Er2O2Se (0001)/CsHgF3 (100) / r2SCAN+rVV10 with HSE06 band edges (remark: 4f levels left out) / valence band lineup (Er2O2Se measured from CsHgF3): 2.18 eV / conduction band lineup (Er2O2Se measured from CsHgF3): 2.83 eV
LaSF (001) with a TiGe2 (111) overlayer / r2SCAN+rVV10 with HSE06 band edges (remark: this method failed a lab check: a barrier's change between two metals on one substrate) / electron injection barrier: 0.00 eV / hole injection barrier: 2.36 eV
CaTe (100) covered by ScAl3 (100) / r2SCAN+rVV10 (remark: this method failed a lab check: work of separation) / work of separation W_sep: 0.61 J m-2
GdInO3 (10-10)/Zn2SnO4 (001) [spinel (100)] / r2SCAN+rVV10 with HSE06 band edges (remark: 4f levels left out) / valence band lineup (GdInO3 measured from Zn2SnO4): -0.07 eV / conduction band lineup (GdInO3 measured from Zn2SnO4): 0.65 eV
LaCu2/Ge (111) / r2SCAN / γ_int: -1.24 J m-2
Ni3Al/β-Ga2O3 (010) / r2SCAN with HSE06 band edges (remark: this method failed its lab check) / electron injection barrier: 0.41 eV / hole injection barrier: 3.78 eV
H_i at the Ge/Si(111) heterointerface, sheet concentration of 1.95×10¹⁴ atoms/cm² / r2SCAN / energy of segregation from the silicon interior to the interface: -0.05 eV / energy of segregation from the germanium interior to the interface: -0.06 eV / impurity energy in bulk germanium relative to bulk silicon: 0.01 eV
TiCu/3C-SiC (110) / r2SCAN with HSE06 band edges (remark: this method failed its lab check) / electron injection barrier: 0.36 eV / hole injection barrier: 1.86 eV